Calculated properties

When cubic ordered Ge₀.₁₂₅Si₀.₈₇₅C in F4̄3m is calculated with GGA-PBEsol (remark: without LO-TO splitting), the highest zone-center phonon is 820 cm-1.
We ran r²SCAN on In4AlAs3Sb2 in R3m (-1.5% biaxial strain in the (0001) plane) and found that its density of states within about 0.2 eV of the Fermi level is 0.029 states/eV per atom, its energy relative to the unstrained cell is 4.719 meV/atom and its mean in-plane stress, positive in tension is -1.721 GPa.
We ran LDA on monoclinic Li₂CdSiSe₂STe in Cm (remark: doubtful: it includes the strain energy of another functional's geometry) and found that its formation energy is -0.77 eV/atom.
We ran LDA on Fe2Co3Ge in P-3m1 (-3% uniaxial strain along [0001]) and found that its density of states within about 0.2 eV of the Fermi level is 0.764 states/eV per atom, its spin polarisation near the Fermi level is -55.59 % and its largest spin moment on one atom is 2.926 μB.
When Mg5Co in P4/mmm is calculated with EAM (force field) (remark: doubtful: it relaxed to a cell whose proportions differ from the given one's by over 8%), the lowest optical phonon at the zone centre (negative if imaginary) is 78.97 cm⁻¹.
When BaSr7Pb16 in Pm is calculated with MGGAC, the density of states within about 0.4 eV of the Fermi level is 0.371 states/eV per atom.
We ran TM on tetragonal Hg₂SnPbAs₄ in I4̄2m and found that its volume is 28.9 Å³/atom.
When monoclinic ordered In₀.₆₂₅Al₀.₃₇₅As in Cm is calculated with r²SCAN, the volume is 26.2 Å³/atom.
We ran PBEsol+D3(BJ) on cubic LaAgAlIn in F4̄3m (remark: doubtful: it includes the strain energy of another functional's geometry) and found that its formation energy is -0.27 eV/atom.
We ran GGA-PBEsol on hexagonal Ti₃GeN₂ in P6₃/mmc and found that its resistivity at 300 K is 36.7 μΩ cm.
When monoclinic ordered Sc₀.₅In₀.₅N in C2/m is calculated with PET-OMat-S (machine-learned potential), the shear modulus (Hill average) is 103.8 GPa, the Young's modulus (Hill average) is 260.7 GPa, the Poisson's ratio (Hill average) is 0.255, the longitudinal speed of sound in a polycrystal is 7.059 km/s, the transverse speed of sound in a polycrystal is 4.047 km/s and the elastic Debye temperature is 579.9 K.
When Sn5Ge2Si3 in R3m is calculated with PET-OMAD-S (machine-learned potential) (remark: without LO-TO splitting), the highest zone-center phonon is 375 cm-1.